Simulation summary

formula & system & theory & remark & length of the breaking Sc-Cl bond in the transition state [Å] & transition-state imaginary-mode wavenumber with immobile slab atoms, sign dropped [cm⁻¹] & net Bader charge of the adsorbate at the transition state [e] & ΔZPE‡ (forward) [eV] \\
\hline
Cl loss from adsorbed ScCl3 to give ScCl2* and Cl* on the Al/Sc termination of Al3Sc(111) after preadsorption of 10.3 H atoms nm⁻² & 1.16 nm² cell & rev-vdW-DF2 & the barrier may be far too high, as the path may not begin at the reactant's lowest pose; the layer rearranges into a higher form than its reference, and a lower one may exist & 3.34 & 27 & -0.67 & -0.02 \\